Within r²SCAN with semicore states, a Ga atom (bonded to 4 O at 1.80 to 1.95 Å) in a-InGaZnO4 (low density, 4.75 g/cc) (quenched structure 4, no defects) (remark: such values missed their lab check; a learned potential made the glass) is found to have a C_Q(⁷¹Ga) of -24.9 MHz.